Na1 P1 Rb2 [Cmcm, orthorhombic], element: Na by PBEsol, harmonic → frequency of the lowest optical phonon at the zone's centre by PBEsol (negative if imaginary) 48 cm⁻¹, highest phonon at Γ without the LO shift by PBEsol 281 cm⁻¹, lowest phonon among the waves that double the cell (negative if imaginary) by PBEsol 25 cm⁻¹, most imaginary phonon (negative, or 0 if there is none) by PBEsol 0 cm⁻¹, top of the phonon spectrum by PBEsol 288 cm⁻¹, mean phonon frequency by PBEsol 101 cm⁻¹
Ba4 Bi2 O1 [I4mm, tetragonal], element: Ba by PBEsol, harmonic → frequency of the lowest optical phonon at the zone's centre by PBEsol (negative if imaginary) 43 cm⁻¹, highest phonon at Γ without the LO shift by PBEsol 229 cm⁻¹, lowest phonon among the waves that double the cell (negative if imaginary) by PBEsol 20 cm⁻¹, most imaginary phonon (negative, or 0 if there is none) by PBEsol 0 cm⁻¹, top of the phonon spectrum by PBEsol 322 cm⁻¹, mean phonon frequency by PBEsol 95 cm⁻¹
BaGa2Se4 [I422], element: Ba by PBEsol, harmonic → frequency of the lowest optical phonon at the zone's centre by PBEsol (negative if imaginary) 33 cm⁻¹, highest phonon at Γ without the LO shift by PBEsol 281 cm⁻¹, lowest phonon among the waves that double the cell (negative if imaginary) by PBEsol 32 cm⁻¹, most imaginary phonon (negative, or 0 if there is none) by PBEsol 0 cm⁻¹, top of the phonon spectrum by PBEsol 283 cm⁻¹, mean phonon frequency by PBEsol 137 cm⁻¹
Al2 Ba1 Te4 [I422, tetragonal], element: Ba by PBEsol, harmonic → frequency of the lowest optical phonon at the zone's centre by PBEsol (negative if imaginary) 27 cm⁻¹, highest phonon at Γ without the LO shift by PBEsol 343 cm⁻¹, lowest phonon among the waves that double the cell (negative if imaginary) by PBEsol 33 cm⁻¹, most imaginary phonon (negative, or 0 if there is none) by PBEsol 0 cm⁻¹, top of the phonon spectrum by PBEsol 357 cm⁻¹, mean phonon frequency by PBEsol 141 cm⁻¹
Cs2 I6 Ne1 Pd1 [Fm-3m, cubic], element: Cs by PBEsol, harmonic → frequency of the lowest optical phonon at the zone's centre by PBEsol (negative if imaginary) 16 cm⁻¹, highest phonon at Γ without the LO shift by PBEsol 214 cm⁻¹, lowest phonon among the waves that double the cell (negative if imaginary) by PBEsol 15 cm⁻¹, most imaginary phonon (negative, or 0 if there is none) by PBEsol 0 cm⁻¹, top of the phonon spectrum by PBEsol 215 cm⁻¹, mean phonon frequency by PBEsol 77 cm⁻¹
As2 Ba4 O1 [I4mm, tetragonal], element: Ba by PBEsol, harmonic → frequency of the lowest optical phonon at the zone's centre by PBEsol (negative if imaginary) 26 cm⁻¹, highest phonon at Γ without the LO shift by PBEsol 249 cm⁻¹, lowest phonon among the waves that double the cell (negative if imaginary) by PBEsol -19 cm⁻¹, most imaginary phonon (negative, or 0 if there is none) by PBEsol -19 cm⁻¹, top of the phonon spectrum by PBEsol 379 cm⁻¹